{"compound": "polar o-phase of Hf₀.₅Zr₀.₅O₂ (Pca2₁)", "system": "(111) film at -3% biaxial strain, one quasi-random Hf16Zr16O64 cell, uniform polarization reversal with oxygen crossing the cation planes, through Pbcm", "method": "r2SCAN meta-GGA", "remark": "not checked against measurements", "activation barrier for ferroelectric switching [meV per formula unit]": 130.1, "P_sp (half the switching charge along c) [μC/cm²]": 65.9}